Calculated properties

Compound & Symmetry & System & Method & Density of states within about 0.2 eV of the Fermi level [states/eV per atom] & Spin polarisation near the Fermi level [%] & Largest spin moment on one atom [μB] \\
\hline
MnRu₅Al₄ & P4/mmm & (110) facet, 6.3 Å film & DFT-PBEsol & 1.054 & 4.97 & 2.944 \\